DFT results

Task: estimate the transition-state theory on rev-vdW-DF2//r2SCAN+rVV10 result for tricarbonyl(trimethylenemethane)ruthenium adsorbed on a full inhibitor layer of (dimethylamino)dimethyl(octyl)silane (bound by SiMe2(nOct)(NMe2) → SiC12H28N* + ½ H2; 1.9 per nm²) on bare ruthenium(0001) (1.57 nm² cell, gas at 10 Pa) (remark: not checked against measurements; it binds more strongly between the inhibitors; with estimated vibrations).
Answer: log10 of the equilibrium fractional coverage by the intact molecule at 250 °C, ignoring reactions -6.5

Task: estimate the transition-state theory on rev-vdW-DF2//r2SCAN+rVV10 result for tricarbonyl(trimethylenemethane)ruthenium adsorbed on a full inhibitor layer of 1,3-dimethylimidazol-2-ylidene (bound by IMe → C5H7N2* + ½ H2; 3.4 per nm²), less one molecule per cell, on bare (100) face of TiN (1.78 nm² cell, gas at 10 Pa) (remark: not checked against measurements; with estimated vibrations).
Answer: log10 of the equilibrium fractional coverage by the intact molecule at 250 °C, ignoring reactions -9.2

Task: estimate the transition-state theory on HSE06-D3(BJ)//r2SCAN+rVV10 result for tris(methylcyclopentadienyl)yttrium adsorbed on a full inhibitor layer of butanethiol (bound by BuSH + OH* → C4H9S* + H2O; 3.3 per nm²) on amorphous HfO<sub>2</sub> with 6.7 OH/nm² (1.19 nm² cell, gas at 10 Pa) (remark: not checked against measurements; crowded by its periodic images; one patch of a glass that a learned potential made; with estimated vibrations).
Answer: log10 of the equilibrium fractional coverage by the intact molecule at 250 °C, ignoring reactions -6.3

Task: estimate the transition-state theory on optB88-vdW//r2SCAN+rVV10 result for MoO2Cl2 adsorbed on a full inhibitor layer of octylphosphonic acid (bound by OctPO3H2 + OH* → PC8H18O3* + H2O; 4.1 per nm²), less one molecule per cell, on amorphous SiO<sub>2</sub> with 4.1 OH/nm² (1.45 nm² cell, gas at 10 Pa) (remark: not checked against measurements; one patch of a glass that a learned potential made; the reference layer relaxed to a lower form; the slab has a lower form; with estimated vibrations).
Answer: log10 of the equilibrium fractional coverage by the intact molecule at 400 °C, ignoring reactions -9.4

Task: estimate the transition-state theory on r2SCAN+rVV10 result for WCl5 adsorbed on a full inhibitor layer of butanethiol (bound by BuSH → C4H9S* + ½ H2; 6.1 per nm²) on bare tungsten(110) (1.48 nm² cell, gas at 10 Pa) (remark: not checked against measurements; the adsorbed precursor is ionized, so this holds only at about one per cell; with estimated vibrations).
Answer: log10 of the equilibrium fractional coverage by the intact molecule at 400 °C, ignoring reactions -5.2

Q: What does transition-state theory on optB88-vdW//r2SCAN+rVV10 give for MoO2Cl2 adsorbed on a full inhibitor layer of aniline (bound by aniline → C6H6N* + ½ H2; 3.9 per nm²) on Mo(110), with half a layer of O in threefold hollows (2×1) (1.82 nm² cell, gas at 10 Pa) (remark: not checked against measurements; with estimated vibrations)?
A: The log10 of the equilibrium fractional coverage by the intact molecule at 400 °C, ignoring reactions is -8.7.

Q: What does transition-state theory on HSE06-D3(BJ)//r2SCAN+rVV10 give for methoxo(methyl)bis(methylcyclopentadienyl)hafnium adsorbed on Si(100)-(2×1), with one Cl on each dimer atom (1.18 nm² cell, gas at 10 Pa) (remark: not checked against measurements)?
A: The log10 of the equilibrium fractional coverage by the intact molecule at 250 °C, ignoring reactions is -8.8.

Q: What does transition-state theory on r2SCAN+rVV10 give for (2,4-dimethylpentadienyl)(ethylcyclopentadienyl)ruthenium adsorbed on a full inhibitor layer of aniline (bound by aniline → C6H6N* + ½ H2; 5.4 per nm²) on bare copper(111) (1.48 nm² cell, gas at 10 Pa) (remark: not checked against measurements; with estimated vibrations)?
A: The log10 of the equilibrium fractional coverage by the intact molecule at 250 °C, ignoring reactions is -10.8.